First-principles data

With r2SCAN meta-GGA, we obtain for neutral antisite Zn on the Al sublattice (next to 4 Ag, 3 Al and 5 Zn) in Al4Zn4Ag3 (P-1) (33-site supercell, all Δμ = 0 relative to the elemental phases) an E_f of -0.01 eV.
Calculations on a neutral Ti monovacancy (next to 12 Fe and 4 Ti) in AlFe8Ti3 (P3m1) (36-site supercell, all Δμ = 0 relative to the elemental phases) with r2SCAN meta-GGA (remark: doubtful) yield an E_f of 4.12 eV.
Calculations on neutral interstitial H in Zr3Hf2Sb3 (P63/mcm) (32-site supercell, all Δμ = 0 relative to the elemental phases) with SevenNet-l3i5 (machine-learned potential) yield an E_f of -0.49 eV.
With GAM, we obtain for a neutral S monovacancy (site 3 of 3) in MoW3S6Te2 (P-6m2) (36-site supercell, all Δμ = 0 relative to the elemental phases) (remark: doubtful: it includes the strain energy of another functional's geometry) an E_f of 2.29 eV.
With r2SCAN meta-GGA, we obtain for a neutral Cu interstitial in ScIn2S4 (Imma) (28-atom cell, from the pure elements) an E_f of 0.26 eV.
Calculations on a neutral C interstitial in HfZrZn2 (P4/mmm) (32-atom cell, from the pure elements) with HSE06 hybrid DFT (remark: doubtful: it includes the strain energy of another functional's geometry) yield an E_f of 0.32 eV.
With HSE06 hybrid DFT, we obtain for neutral antisite Pt on the Ga sublattice in GaPtCa (P-6m2) (36-site supercell, all Δμ = 0 relative to the elemental phases) (remark: doubtful: it includes the strain energy of another functional's geometry) an E_f of 0.08 eV.
With GGA-PBEsol, we obtain for neutral interstitial F in Cd3S2Se (P63mc) (36-site supercell, all Δμ = 0 relative to the elemental phases) an E_f of -1.40 eV.
Calculations on a neutral Te vacancy (site 5 of 5) in Pb4Sn3Se2Te5 (Cm) (42-atom cell, from the pure elements) with HSE06 hybrid DFT (remark: doubtful: it includes the strain energy of another functional's geometry) yield an E_f of 2.14 eV.
Calculations on a neutral Pd-on-Pt antisite (site 3 of 5) in WPt14Pd (P4/mmm) (32-atom cell, from the pure elements) with optB86b-vdW (remark: doubtful: it includes the strain energy of another functional's geometry) yield an E_f of -0.03 eV.
With PET-OMat-S (machine-learned potential), we obtain for a neutral Te monovacancy (next to 4 Ni) in Ni5AuTe8 (I-4m2) (28-site supercell, all Δμ = 0 relative to the elemental phases) an E_f of 1.76 eV.
With r2SCAN meta-GGA, we obtain for a neutral Au vacancy (site 2 of 4) in Au8Cu4Bi (C2/m) (26-atom cell, from the pure elements) an E_f of 0.51 eV.
Calculations on a neutral Sn monovacancy in SnPdScLi (F-43m) (32-site supercell, all Δμ = 0 relative to the elemental phases) with HSE06 hybrid DFT (remark: doubtful: it includes the strain energy of another functional's geometry) yield an E_f of 4.16 eV.
With AM05, we obtain for a neutral Ge vacancy (4-fold site) in HfGe4SiN8 (R3m) (28-atom cell, from the pure elements) (remark: doubtful: it includes the strain energy of another functional's geometry) an E_f of 8.30 eV.
Calculations on a neutral Au vacancy (site 4 of 4) in AuAgIn (P3m1) (48-atom cell, from the pure elements) with HSE06 hybrid DFT (remark: doubtful: it includes the strain energy of another functional's geometry) yield an E_f of 0.43 eV.
With MS1, we obtain for a neutral Sr monovacancy (8-fold site) in AlSr2GeAs (P-1) (30-site supercell, all Δμ = 0 relative to the elemental phases) (remark: doubtful: it includes the strain energy of another functional's geometry) an E_f of 3.19 eV.
Calculations on a neutral S vacancy (next to 4 Ni) in CoNi5S8 (I-4m2) (28-atom cell, from the pure elements) with HSE06 hybrid DFT (remark: doubtful: it includes the strain energy of another functional's geometry) yield an E_f of 0.94 eV.
With GGA-PBEsol, we obtain for a neutral Rh monovacancy in Co2RhMgC (P4/mmm) (30-site supercell, all Δμ = 0 relative to the elemental phases) an E_f of 1.04 eV.
With r2SCAN meta-GGA, we obtain for neutral antisite Ge on the Se sublattice in Ge5S2SeTe2 (P1) (50-site supercell, all Δμ = 0 relative to the elemental phases) (remark: doubtful: it includes the strain energy of another functional's geometry) an E_f of 1.30 eV.
Calculations on a neutral In monovacancy (site 3 of 3) in GaIn5P4Sb2 (C222) (24-site supercell, all Δμ = 0 relative to the elemental phases) with SevenNet-l3i5+D3(BJ) (machine-learned potential) yield an E_f of 2.91 eV.
Calculations on a neutral Li interstitial in Mg2Cd3Se2Te3 (Cm) (30-atom cell, from the pure elements) with optB88-vdW (remark: doubtful: it includes the strain energy of another functional's geometry) yield an E_f of 0.08 eV.
With rev-vdW-DF2, we obtain for neutral antisite Au on the Pd sublattice in Sn4AuPd2 (R-3m) (28-site supercell, all Δμ = 0 relative to the elemental phases) (remark: doubtful: it includes the strain energy of another functional's geometry) an E_f of 0.74 eV.
With GGA-PBEsol, we obtain for a neutral As monovacancy in GaBAsSb (Pmm2) (32-site supercell, all Δμ = 0 relative to the elemental phases) (remark: doubtful: a label or description may not fit the structure that was computed) an E_f of 0.40 eV.
With SevenNet-0 (machine-learned potential), we obtain for a neutral Se vacancy in La3SeO3 (R-3) (28-atom cell, from the pure elements) an E_f of 4.81 eV.